First-principles data

* diffusion of the Cu self-interstitial along the metastable form of the Σ5 (310)[001] symmetric tilt grain boundary in θ-CuAl2: RPBE (remark: not checked against measurements; metastable, as the host can rebuild around the defect; a path might leave an antisite behind) migration barrier (along [1-30]) 0.86 eV, migration barrier in the easiest direction minus the bulk's -0.48 eV, migration barrier in the easiest direction minus the bulk's, plus the segregation energy -1.51 eV
* diffusion of the Ni self-interstitial along the Σ7 (321)[-111] symmetric tilt grain boundary in CsCl-type NiAl: r²SCAN (remark: not checked against measurements) migration barrier (along [-111]) 0.55 eV
* baddeleyite (zirconium dioxide), migration of the Ti interstitial, path: the lowest for long-range travel along one line, charge +2: GGA-PBEsol (remark: a change of spin could lower the barrier; not checked against measurements) migration barrier 2.58 eV, migration volume (positive if pressure raises the barrier) 11.4 Å³, slope of the migration barrier with tensile biaxial strain in the (001) plane -92 meV/%, slope of the migration barrier with tensile strain under uniaxial stress along [100] -87 meV/%
* dititanium nitride (P42/mnm), Sn diffusion via vacancies, substitutional on the Ti site, paired with V_Ti: optB86b-vdW on r²SCAN geometries (remark: not checked against measurements; activation energies built on it missed their lab check) migration barrier (along [001]) 2.55 eV, upper bound on the migration barrier (in all three dimensions) 3.01 eV, top of the highest hop in which the guest moves (above the lowest guest-vacancy pair) 2.36 eV
* rhodium metal (Fm-3m), Ru diffusion via vacancies, substitutional on the Rh site, paired with V_Rh: optB86b-vdW on r²SCAN geometries (remark: not checked against measurements) migration barrier (in all three dimensions) 2.20 eV, top of the highest hop in which the guest moves (above the lowest guest-vacancy pair) 2.20 eV, solute-vacancy binding energy (positive if they attract) 0.00 eV
* hexagonal La2O3 (P-3m1), Sn migration by the interstitial mechanism, path: the lowest for long-range travel within one plane, charge 0: r²SCAN (remark: not checked against measurements) migration barrier 0.66 eV, migration volume (positive if pressure raises the barrier) 2.2 Å³, slope of the migration barrier with tensile biaxial strain in the (001) plane 80 meV/%, slope of the migration barrier with tensile strain under uniaxial stress along [100] (minimum over orientations) -109 meV/%, slope of the migration barrier with tensile strain under uniaxial stress along [100] (maximum over orientations) 148 meV/%
* beta-gallium(III) oxide (C2/m), migration of the Pt interstitial, path: the lowest for long-range travel along one line, charge 0: r²SCAN (remark: not checked against measurements) migration barrier 0.86 eV, migration volume (positive if pressure raises the barrier) 2.4 Å³, slope of the migration barrier with tensile biaxial strain in the (001) plane -38 meV/%, slope of the migration barrier with tensile strain under uniaxial stress along [100] -12 meV/%
* diffusion of the Mo self-interstitial along the coincidence interface of tetragonal MoSi2(110) with Si-terminated 3C-SiC(111), matched at 4:9 surface cells, rotated by 0.1°, SiC strained by -2% and -2.3%: RPBE (remark: the same calculation in r2SCAN missed its lab check; an idealized interface; the defect's lowest form includes an antisite, and might come apart; may depend on the cell's width) migration barrier (along [-111]) 2.20 eV, migration barrier (in the plane, perpendicular to [-111]) 2.20 eV, migration barrier in the easiest direction minus the bulk's 0.95 eV, migration barrier in the easiest direction minus the bulk's, plus the segregation energy -3.96 eV
* bixbyite In2O3 (Ia-3), Co migration by the interstitial mechanism, path: the lowest for long-range travel, charge +2: r²SCAN (remark: not checked against measurements) migration barrier 0.72 eV
* rutile germania, migration of the Mn interstitial, path: the lowest for long-range travel along one line, charge +3: GGA-PBEsol (remark: not checked against measurements) migration barrier 0.57 eV, migration volume (positive if pressure raises the barrier) 1.2 Å³
* V_Ir at the fcc Ir(110) surface, bulk-terminated surface: RPBE (remark: the same calculation in r2SCAN missed its lab check on pure metals' adatoms) migration barrier (along [-110]) 1.46 eV, activation energy of diffusion, formation plus migration (along [-110]) 1.90 eV, migration barrier (across [-110]) 1.46 eV, activation energy of diffusion, formation plus migration (across [-110]) 1.90 eV
* yttrium monosilicide (Cmcm), substitutional Si on the Y sublattice paired with a single Y vacancy: r²SCAN (remark: this method missed its lab check on diffusion in compounds; a lower path may exist) migration barrier (along a) 1.57 eV, activation energy of diffusion, formation plus migration (along a, stoichiometric crystal at 300 °C) 6.11 eV, migration barrier counted from the lowest metastable state on its path (along a) 1.45 eV, migration barrier (along b) 1.65 eV, activation energy of diffusion, formation plus migration (along b, stoichiometric crystal at 300 °C) 6.20 eV, migration barrier counted from the lowest metastable state on its path (along b) 1.54 eV
* titanium trialuminide (I4/mmm), Ag diffusion via vacancies, substitutional on the Al site, paired with V_Al: PBEsol on r²SCAN geometries (remark: not checked against measurements; activation energies built on it missed their lab check) migration barrier (within the (001) plane) 1.18 eV, upper bound on the migration barrier (in all three dimensions) 1.82 eV, top of the highest hop in which the guest moves (above the lowest guest-vacancy pair) 1.18 eV
* diffusion of the Si vacancy along the coincidence interface of tetragonal WSi2(110) with Si-terminated 3C-SiC(111), 4:9 coincidence cell, rotation angle 0.2°, SiC strained by -1.7% and -2.5%: GGA-PBEsol (remark: the same calculation in r2SCAN missed its lab check; an idealized interface) migration barrier (along [-111]) 0.68 eV, migration barrier (in the plane, perpendicular to [-111]) 0.68 eV, migration barrier in the easiest direction minus the bulk's 0.01 eV, migration barrier in the easiest direction minus the bulk's, plus the segregation energy -0.19 eV
* TaSi2 (P6222), Ti migration by the vacancy mechanism, on Ta's site, paired with a vacancy of Ta: r²SCAN (remark: not checked against measurements; an upper bound; activation energies built on it missed their lab check) migration barrier (along [001]) 5.69 eV, upper bound on the migration barrier (in all three dimensions) 5.73 eV, top of the highest hop in which the guest moves (above the lowest guest-vacancy pair) 4.59 eV
* hafnia (Pca21), migration of the H interstitial, path: the lowest for long-range travel along one line, charge -1: HSE (remark: not checked against measurements) migration barrier 0.87 eV, migration volume (positive if pressure raises the barrier) -1.9 Å³, slope of the migration barrier with tensile biaxial strain in the (001) plane 116 meV/%, slope of the migration barrier with tensile strain under uniaxial stress along [100] -5 meV/%
* Al vacancy on the Al-terminated (201) surface of C2/m Al8Mo3, ideal cut, cell with β = 101°: RPBE (remark: the same calculation in r2SCAN missed its lab check on pure metals' adatoms; its lowest form is 2 × Al vacancy plus Al adatom; another, rearranged cut of this plane is lower; this ideal face wouldn't be stable in equilibrium) migration barrier (along [0-10]) 0.50 eV, migration barrier counted from the lowest metastable state on its path (along [0-10]) 0.47 eV, migration barrier (across [0-10]) 0.80 eV, saddle-point energy relative to the unreconstructed defect (across [0-10]) 0.76 eV
* hcp ruthenium metal (P63/mmc), migration of the F interstitial, path: the lowest for long-range travel along one line: r²SCAN migration barrier 0.56 eV
* CuAu-type In0.5Ga0.5As, migration of the La interstitial, an ordered alloy, path: the lowest for long-range travel within one plane, charge +3: r²SCAN (remark: not checked against measurements) migration barrier 0.76 eV
* nickel monosilicide (Pnma), Na diffusion via vacancies, substitutional on the Si site, paired with a Si vacancy, b < a < c setting: r²SCAN (remark: not checked against measurements; activation energies built on it missed their lab check) migration barrier (along [010]) 1.50 eV, upper bound on the migration barrier (in all three dimensions) 1.71 eV, top of the highest hop in which the guest moves (above the lowest guest-vacancy pair) 0.21 eV
* tantalum trialuminide (I4/mmm), paired Al and Ta vacancies, D0_22 structure: GGA-PBEsol (remark: the same calculation in r2SCAN missed its lab check on diffusion in compounds; a lower path may exist) migration barrier (in the basal plane) 2.37 eV, activation energy of diffusion, formation plus migration (in the basal plane, stoichiometric crystal at 300 °C) 5.16 eV, migration barrier (along c) 3.43 eV, activation energy of diffusion, formation plus migration (along c, stoichiometric crystal at 300 °C) 6.22 eV, migration barrier counted from the lowest metastable state on its path (along c) 3.19 eV
* Ti vacancy on Si-terminated C49 TiSi2(021), bulk-terminated surface: GGA-PBEsol (remark: the same calculation in r2SCAN missed its lab check on pure metals' adatoms; its lowest form is Si vacancy plus Ti vacancy plus Si adatom; a lower path may exist; another, rearranged cut of this plane is lower; this ideal face wouldn't be stable in equilibrium) migration barrier (along [100]) 2.55 eV, activation energy of diffusion, formation plus migration (along [100], stoichiometric crystal at 300 °C) 3.34 eV, migration barrier counted from the lowest metastable state on its path (along [100]) 2.02 eV, saddle-point energy relative to the unreconstructed defect (along [100]) 1.91 eV, migration barrier (across [100]) 3.13 eV, activation energy of diffusion, formation plus migration (across [100], stoichiometric crystal at 300 °C) 3.91 eV
* TaN (P-6m2), Cu migration by the interstitial mechanism: r²SCAN (remark: not checked against measurements; a lower path may be missing) migration barrier (in all three dimensions) 4.01 eV, solution energy at the highest saddle (against bulk Cu) 11.89 eV
* molybdenum mononitride (Pnma), Ru diffusion via vacancies, substituting for Mo, with an Mo vacancy partner, cell setting b < c < a: HSE06 on r²SCAN geometries (remark: not checked against measurements; the perfect host can distort, which makes this less sure; a lower path may be missing; a hybrid on so coarse a k-mesh is unreliable in a metal; activation energies built on it missed their lab check) migration barrier (along [010]) 2.38 eV